Simulation summary

1. barium pernitride (BaN₂) (C2/c): optB88-vdW DOS within ~0.2 eV of EF 0.506 states/eV per atom